Calculated properties

According to DFT (PBEsol), a neutral Cr-on-Cu antisite in CuCr2O4 in Fd-3m (28-atom cell, from the pure elements) has an E_f of -1.14 eV.